{"formula": "cubic double perovskite strontium zinc tungstate", "case": "mobile electrons", "xc": "r2SCAN + spin-orbit coupling", "S (600 K, doping 1e+18 cm⁻³) [μV/K]": -805, "S (600 K, doping 1e+19 cm⁻³) [μV/K]": -607, "S (600 K, doping 1e+20 cm⁻³) [μV/K]": -409, "S (600 K, doping 1e+21 cm⁻³) [μV/K]": -214}
{"formula": "B20 PtGa", "xc": "PBEsol + spin-orbit coupling", "SC transition temperature (mu star = 0.10) [K]": 0.00, "SC transition temperature (mu star = 0.16) [K]": 0.00}
{"formula": "Ba3Sb2O6", "sg": "P-1", "case": "mobile electrons", "xc": "r2SCAN + spin-orbit coupling", "S (300 K, doping 1e+18 cm⁻³) [μV/K]": -652, "S (300 K, doping 1e+19 cm⁻³) [μV/K]": -454, "S (300 K, doping 1e+20 cm⁻³) [μV/K]": -256, "S (300 K, doping 1e+21 cm⁻³) [μV/K]": -61}
{"formula": "InGa7As8", "sg": "F-43m", "xc": "DFT-r2SCAN", "specific heat at constant volume at 298 K [J/g·K]": 0.310}